| Formula | Space group | Case | Theory | Remark | Result |
|---|---|---|---|---|---|
| monoclinic hafnia | - | pair made of a native O interstitial and Si replacing Hf, charge +1, spin 1/2, about C1 symmetry, nucleus: Hf with 7 O at 2.05 to 2.21 Å, 2.98 Å from the atom with the most spin | DD-PBE0 on HSE06 geometries | - | local spin population from Voronoi analysis 0.002 electrons |
| amorphous Al2O3 with 7.2 OH per nm² | - | reaction [C6H5S]* + MoCl5 → Cl* + [C6H5S]MoCl4 at a full inhibitor layer of benzenethiol (bound by PhSH + OH* → C6H5S* + H2O; 2.7 per nm²), 1.11 nm² cell, gas at 10 Pa | transition-state theory on optB88-vdW//r²SCAN+rVV10 | not checked against measurements; in the adsorbed product the ligand only bridges to the surface; one patch of a glass that a learned potential made; the slab has a lower form; with estimated vibrations | log10(k_des/s⁻¹) of the gaseous product at 400 °C 12.2 |
| amorphous In-Ga-Zn oxide (In:Ga:Zn = 2:1:3) | - | O atom (bonded to 1 In, 1 Ga and 2 Zn at 1.87 to 2.18 Å), defect-free, quenched sample 1 | r²SCAN with semicore states | such values missed their lab check; a learned potential made the glass | ¹⁷O quadrupole coupling C_Q (eQV_zz/h) 2.04 MHz |
| Ga dangling bond (backed by three N) with added H near the interface of SiO2 on GaN(1-100) | - | 0.6 Å from interface 1 on the GaN side | hybrid DFT (HSE06) | one site in one model; the passivant doesn't stay bonded at the defect; the defect moves or rebonds away from this site | net spin magnetic moment in charge state +2 0.00 Bohr magnetons |
| a-SiO₂ (4.1 OH/nm²) | - | inhibitor layer of methanesulfonic acid (bound by MeSO3H + OH* → CH3SO3* + H2O), lateral cell area: 1.45 nm² | HSE06-D3(BJ)//r²SCAN+rVV10 | r2SCAN+rVV10 missed its lab check on layers' densities and losses; one patch of a glass that a learned potential made; the slab has a lower form | saturation coverage, until sites run out or further molecules gain over 0.7 eV less than the first 3.4 molecules per nm² |
| amorphous In-Ga-Zn oxide (In:Ga:Zn = 5:1:6) | - | O atom (bonded to 1 In and 3 Zn; 2.56 Å from the defect) at interstitial H (charge -1; as H on metal; nearest metals In at 1.9 Å, Zn at 1.9 Å, Zn at 3.0 Å, In at 3.1 Å and In at 3.3 Å) | DFT (r2SCAN) | not checked against measurements; a learned potential made the glass; usually not the lowest form at this charge; without the cell's charged background, about 0.2 eV higher per unit of positive charge; with the core hole its sign may differ | initial-state ΔBE(O 1s) vs. the O mean in the defect-free film -0.23 eV; ΔEB(O 1s, initial state) with respect to the same site in the defect-free cell -0.21 eV |
| Ir(111)-(2×2) with 0.25 ML of O in fcc sites | - | N atom (in N2; bonded to N, and to Ir of the surface) of reacted N2O (split into N2 (on Ir) and O (on Ir)), adsorbate coverage of 0.98 per nm² | r²SCAN+rVV10 | other products may be lower | nitrogen–nitrogen bond length 1.11 Å; distance from adsorbate N to the bonded surface Ir atom 1.94 Å; vertical offset Δz from the highest non-H atom of the pre-adsorption surface 0.8 Å |
| bare Ru(0001) | - | reaction CoCp(CO)2 → C7H4CoO2* + H* (by C-H scission; CoCp(CO)2 = dicarbonyl(cyclopentadienyl)cobalt) at a full inhibitor layer of (dimethylamino)trimethylsilane (bound by SiMe3(NMe2) → SiC5H14N* + ½ H2; 1.9 per nm²), 1.57 nm² cell, gas at 10 Pa | transition-state theory on rev-vdW-DF2//r²SCAN+rVV10 | not checked against measurements; from a constrained structure, not a true saddle; the inhibitors move aside, over an unknown barrier; the rate leaves out the wait in a deeper state, so may be far too fast; the top may be a constrained point on the way into the layer; with estimated vibrations | log10 of the net rate per site in s⁻¹ at 150 °C, ignoring competing reactions -9.9; log10 of the net rate per site in s⁻¹ at 250 °C, ignoring competing reactions -8.3; log10 of the net rate per site in s⁻¹ at 350 °C, ignoring competing reactions -7.1 |
| a free-standing (001) film of 2 cation layers cut from monoclinic (P21/c) Hf0.5Zr0.5O2 | - | Hf and Zr in alternate planes, with 2 H2O taken up on each face per 27 Å² cell | r²SCAN+rVV10 | not checked against measurements; sensitive to the arrangement of H | average Bader charge per cation in cation layer 1 from the higher-E_vac surface 2.66 e; average Bader charge per cation in cation layer 2 from the higher-E_vac surface 2.66 e |
| a-InGaZnO₄ model prepared by cooling at 270 K/ps | - | O atom (bonded to 2 Ga and 2 Zn at 1.86 to 2.21 Å), pristine, quenched model 4 | DFT (r2SCAN) | such values missed their lab check; a learned potential made the glass | ¹⁷O quadrupole coupling C_Q (eQV_zz/h) -3.88 MHz; ηQ 0.84 |
| diamond cubic silicon | No. 227 | Co on a lattice site, defects of charge +1 at 1 × 10²⁰ cm⁻³, no scattering by free electrons or holes | r²SCAN + T-matrix and Boltzmann transport | this method missed its lab check on dopants that give free carriers | κ_lat at 300 K with the defects modeled as pure mass disorder 120 W m⁻¹ K⁻¹; lattice thermal conductivity at 300 K with defect scattering from force-constant changes only 111 W m⁻¹ K⁻¹ |
| ZnAg₂Mg | No. 225 | monocrystalline with (110) top facet, current flow in the plane of that facet and normal to [11̄0], zero surface specularity | r²SCAN + a Boltzmann size-effect model | not checked against measurements; its bulk resistivity comes from a calculation that missed its lab check | ρ_film (5 nm, 295 K) 10.3 μΩ cm; ρ_film (10 nm, 295 K) 7.93 μΩ cm; ρ_film (20 nm, 295 K) 6.48 μΩ cm |
| wurtzite ZnO with Cd on 8.33% of the cation sites | - | stress-free, one quasi-random Zn44Cd4O48 cell, lowest unconstrained path found for polarization reversal in 48 formula units | HSE06 on r²SCAN+rVV10 geometries | - | calculated energy band gap (at the transition state) 2.37 eV |
| elementary step CH₃CH₂CH₂* + * → CH₃CHCH₂* + H* on Rh(211) | - | - | RPBE//rev-vdW-DF2 | - | activation energy from the adsorbed reactant 0.19 eV |
| the reaction CH2NH* → CH2N* + H* on Al-terminated RuAl(100) | - | - | optB88-vdW//rev-vdW-DF2 | the same calculation in rev-vdW-DF2 missed its lab check | activation energy from the adsorbed reactant 1.71 eV; Ea,app (from the gas-phase reactant) -0.10 eV |
| amorphous In-Ga-Zn oxide (In:Ga:Zn = 1:2:1) | - | O atom (neighbours In at 2.05 Å (which has 5 O), In at 2.11 Å (5 O), In at 2.14 Å (4 O); 3.02 Å from the defect) at an O vacancy (charge 0; the missing O was bonded to 1 In and 2 Ga; nearest metals In at 1.6 Å, Ga at 1.7 Å, Ga at 2.9 Å, In at 3.1 Å and Zn at 3.4 Å) | DFT (r2SCAN) | such values missed their lab check; a learned potential made the glass; includes a lasting rearrangement of the glass | ¹⁷O quadrupole coupling C_Q (eQV_zz/h) 6.09 MHz; ηQ 0.42 |